Computed values

rock-salt GaN (Fm-3m)
functional: LDA
E − EWZ: 439.1 meV per atom